Computed values

Calculations on the MnWVTi(110) surface (F-43m, no. 216) (8.5 Å film) with HSE06 hybrid DFT yield a density of states within about 0.2 eV of the Fermi level of 0.858 states/eV per atom. Calculations on Y3ZnGa2 (P-3m1) with r2SCAN meta-GGA yield a density of states within about 0.4 eV of the Fermi level of 0.506 states/eV per atom. With GGA-PBEsol, we obtain for Ca2Mg5Y (I4/mmm) an elastic constant C33 of 40.73 GPa, an elastic constant C44 of 30.85 GPa, a Poisson's ratio (Hill average) of 0.272, a longitudinal speed of sound in a polycrystal of 5.006 km/s, a transverse speed of sound in a polycrystal of 2.800 km/s and an elastic Debye temperature of 309.2 K. Calculations on ordered AlP0.75As0.25 (P3m1, no. 156) with DFT-LDA yield a calculated band gap of 1.55 eV. With r2SCAN meta-GGA, we obtain for a substitutional copper impurity at the ruthenium site (CuRu) in Ni7Ru (Fm-3m, no. 225) (1 in 4) a substitution energy of -0.59 eV. With HSE06 hybrid DFT, we obtain for the PdV(110) surface (Pnma, no. 62) (3.9 Å film) a work function of 4.29 eV. Calculations on a substitutional boron impurity at the silicon site (BSi) in chromium silicon tritelluride (CrSiTe3) (R-3, no. 148) (1 in 6) with DFT-LDA (remark: doubtful: the moment doesn't fit the electron count, so bands are partly filled on this k-mesh) yield a net spin moment of the cell of 17.88 μB and a largest spin moment on one atom of 3.509 μB. With r2SCAN meta-GGA, we obtain for the Zn2Be2MgS5(11-20) surface (R3m, no. 160) (5.5 Å film) an electron affinity of 3.37 eV. With HSE06 hybrid DFT, we obtain for H substituting for F in BaSrAg2Te2F2 (P4mm) (1 in 8) (remark: doubtful: it includes the strain energy of another functional's geometry) a substitution energy of 5.12 eV. With r2SCAN meta-GGA, we obtain for a neutral magnesium antisite on the cadmium site (MgCd) (site 1 of 2) in Zn3Cd2MgSe6 (P3m1, no. 156) (36-atom cell) a mean outward shift of the defect site's first shell of neighbours of -0.076 Å and a largest shift of a host atom of 0.079 Å. With rev-vdW-DF2, we obtain for BiCa2SbSe4F2 (Imma, no. 74) a volume of 23.3 Å³/atom. With TASK, we obtain for Al4ZrTiO10 (Amm2) a calculated widest gap near the Fermi level of 4.148 eV and a calculated gap between filled and empty levels of 4.148 eV. Calculations on a neutral copper antisite on the platinum site (CuPt) in Cu5Pt (Cm, no. 8) (36-atom cell, Cu-rich) with optB88-vdW (remark: doubtful: it includes the strain energy of another functional's geometry) yield a formation energy of -0.13 eV. With GGA-PBEsol, we obtain for Al4PtCo2Ru (R-3m, no. 166) a bulk modulus of 202 GPa. With r2SCAN meta-GGA, we obtain for Pd12RhCo2 (C2/m, no. 12) (remark: doubtful: the cells may be in different spin or electronic states, so their differences needn't come from the stated change) a net magnetic moment of 0.64 μB/atom. With HSE12, we obtain for a nanosheet of TiZr2HfS8 an electron affinity of 5.15 eV. With HSE06 hybrid DFT, we obtain for a neutral calcium interstitial (Ca_i) in Rh4TiCa2As3 (P-4m2, no. 115) (30-atom cell) a density of states within about 0.4 eV of the Fermi level of 0.363 states/eV per atom. With r2SCAN meta-GGA, we obtain for a substitutional selenium impurity at the boron site (SeB) in alpha-molybdenum diboride (6.25% Se) a density of states within about 0.4 eV of the Fermi level of 0.276 states/eV per atom. With r2SCAN meta-GGA, we obtain for the (100) surface of LaRuGe (P4/nmm) (17.2 Å film) a work function of 3.19 eV. With r2SCAN meta-GGA, we obtain for a substitutional arsenic impurity at the antimony site (AsSb) in ordered In0.25Al0.75Sb (I-42m, no. 121) (6.25% As) a calculated widest gap near the Fermi level of 1.185 eV and a calculated gap between filled and empty levels of 1.185 eV. With PET-OMat-S (machine-learned potential), we obtain for AuAgRh2Ba4N2 (I4/mmm, no. 139) a bulk modulus of 56 GPa. Calculations on a neutral vacant lithium site (VLi) in Ca2LiNTe (P4/mmm, no. 123) (30-atom cell) with HSE06 hybrid DFT yield a calculated widest gap near the Fermi level of 1.172 eV, a calculated gap between filled and empty levels of 0.000 eV, a net spin moment of the cell of 1 μB and a largest spin moment on one atom of 0.186 μB. With r²SCAN+SOC, we obtain for Al7Ag2La2Sr (C2/m, no. 12) a density of states within about 0.4 eV of the Fermi level of 0.408 states/eV per atom. With HSE06 hybrid DFT, we obtain for ZnCdSi2As4 (I-4, no. 82) a calculated band gap of 1.70 eV. With optB88-vdW, we obtain for InPtRhSc (I-4m2, no. 119) (remark: doubtful: it includes the strain energy of another functional's geometry) a formation energy of -0.90 eV/atom. With r2SCAN meta-GGA, we obtain for the orthorhombic perovskite GaYO3(001) surface (10.5 Å film) a calculated smallest direct gap of 3.353 eV. Calculations on a neutral vacant oxygen site (Va_O) (site 1 of 2) in VCa2O3 (Immm, no. 71) (36-atom cell) with GGA-PBEsol yield a net spin moment of the cell of 0.000 μB and a largest spin moment on one atom of 2.195 μB. With MACE-MPA-0+D3(BJ) (machine-learned potential), we obtain for Mg2Ge3O8 (C2/m, no. 12) a bulk modulus of 142 GPa. With r2SCAN meta-GGA, we obtain for the V2Se3(001) surface (P-1, no. 2) (7.8 Å film) (remark: not the ground state) a largest spin moment on one atom of 2.194 μB. With PET-MAD-S 1.6 (machine-learned potential), we obtain for Cs4Mg2Pb2As3P (Fmm2) a formation energy of -0.53 eV/atom. With HISS, we obtain for the ReTl2Cl2Br4(110) surface (C2/m, no. 12) (17.2 Å film) (remark: not the ground state) an electron affinity of 4.13 eV. With HSE06 hybrid DFT, we obtain for In2CuSe3Cl (Cm, no. 8) a formation energy of -0.71 eV/atom.